[r²SCAN] tetragonal Ca-Mg-Hg compound CaMg2Hg2 (I4/mmm): density = 6.597 g/cc, average nearest-neighbour interatomic distance = 2.945 Å, unit-cell edge length a = 4.367 Å, lattice constant c = 12.93 Å, mean distance d_avg of the 5 nearest atoms from the Hg site = 2.839 Å
[HSE06] rhombohedral SnCd4S2Te3 (R3m): density = 5.179 g/cc, average nearest-neighbour interatomic distance = 2.727 Å, unit-cell edge length a = 4.409 Å, lattice constant c = 58.02 Å, mean distance d_avg of the 4 nearest atoms from the Sn site = 3.019 Å
[r²SCAN] cubic iron telluride (FeTe) (Fm-3m) (remark: not the ground state): density = 6.936 g/cc, average nearest-neighbour interatomic distance = 2.800 Å, unit-cell edge length a = 5.601 Å, mean distance d_avg of the 6 nearest atoms from the Fe site = 2.800 Å [lab value: FeTe (tetragonal, P4/nmm): density = 6.8 g/cm³ (298 K)]
[PBEsol] trigonal ordered InAs0.5Sb0.5 (P3m1): density = 5.637 g/cc, average nearest-neighbour interatomic distance = 2.688 Å, unit-cell edge length a = 4.450 Å, lattice constant c = 7.324 Å, mean distance d_avg of the 4 nearest atoms from the In site = 2.734 Å
[r²SCAN] CaF2 (Pnnm): density = 2.730 g/cc, average nearest-neighbour interatomic distance = 2.247 Å, unit-cell edge length a = 5.162 Å, lattice parameter b = 5.168 Å, lattice constant c = 3.561 Å, minimum distance from Ca to any other atom = 2.247 Å [lab value: CaF2 (fluorite, Fm-3m): density = 3.2 g/cm³ (colorless)]
[r²SCAN] cubic Cu-Cd compound Cu3Cd (Pm-3m): density = 9.283 g/cc, average nearest-neighbour interatomic distance = 2.676 Å, unit-cell edge length a = 3.785 Å, mean distance d_avg of the 12 nearest atoms from the Cu site = 2.676 Å
[r²SCAN] hexagonal iridium boride (Ir2B) (P63/mmc): density = 18.49 g/cc, average nearest-neighbour interatomic distance = 2.174 Å, unit-cell edge length a = 2.764 Å, lattice constant c = 10.73 Å, mean distance d_avg of the 3 nearest atoms from the Ir site = 2.174 Å
[r²SCAN] orthorhombic strontium phosphide (SrP) (Immm): density = 3.264 g/cc, average nearest-neighbour interatomic distance = 2.665 Å, unit-cell edge length a = 4.568 Å, lattice parameter b = 6.629 Å, lattice constant c = 7.969 Å, d_avg (P site to first-shell neighbours) = 2.248 Å
[r²SCAN] Mg5S2Se2Te (R3m): density = 2.994 g/cc, average nearest-neighbour interatomic distance = 2.524 Å, unit-cell edge length a = 4.197 Å, lattice constant c = 51.40 Å, mean distance d_avg of the 4 nearest atoms from the Mg site = 2.574 Å
[r²SCAN] tetragonal chromium tungsten antimonide (Cr3WSb8) (P422): density = 8.322 g/cc, average nearest-neighbour interatomic distance = 2.875 Å, unit-cell edge length a = 6.622 Å, lattice constant c = 5.978 Å, average bond length from Cr to its 10 closest atoms = 2.946 Å, average bond length from W to its 10 closest atoms = 2.882 Å
[HSE06] rhombohedral cesium potassium zinc arsenide (Cs2K2ZnAs2) (R-3m): density = 3.171 g/cc, average nearest-neighbour interatomic distance = 2.976 Å, unit-cell edge length a = 6.158 Å, lattice constant c = 26.75 Å, d_avg (As site to first-shell neighbours) = 2.311 Å
[r²SCAN] cubic Ti-Sn compound Ti3Sn (Pm-3m), +0.8% biaxial strain in the (001) plane: density = 6.051 g/cc, average nearest-neighbour interatomic distance = 2.932 Å, shortest Sn nearest-neighbour distance = 2.932 Å, longest Sn bond length in the first coordination shell = 2.961 Å, out-of-plane strain ε⊥ for the (001) orientation = -1.216 % [lab value: unstrained Ti3Sn (P63/mmc): density = 6 g/cm³]
[PBEsol] PdSi (P213): density = 7.978 g/cc, average nearest-neighbour interatomic distance = 2.556 Å, unit-cell edge length a = 4.820 Å, mean distance d_avg of the 13 nearest atoms from the Si site = 2.764 Å [lab value: PdSi (MnP type, Pnma): density = 7.693 g/cm³ (X-ray density)]
[r²SCAN] tetragonal potassium gold telluride (KAuTe2) (P4/mbm): density = 5.975 g/cc, average nearest-neighbour interatomic distance = 2.935 Å, unit-cell edge length a = 8.271 Å, lattice constant c = 3.991 Å, mean distance d_avg of the 2 nearest atoms from the Te site = 2.674 Å
[r²SCAN] Ti2Mo (Cmcm): density = 6.472 g/cc, average nearest-neighbour interatomic distance = 2.562 Å, unit-cell edge length a = 3.213 Å, lattice parameter b = 13.03 Å, lattice constant c = 4.701 Å, mean distance d_avg of the 14 nearest atoms from the Ti site = 2.973 Å
[r²SCAN] Ag8Ge (I4/mmm): density = 9.979 g/cc, average nearest-neighbour interatomic distance = 2.900 Å, unit-cell edge length a = 8.714 Å, lattice constant c = 4.101 Å, average bond length from Ag to its 12 closest atoms = 2.903 Å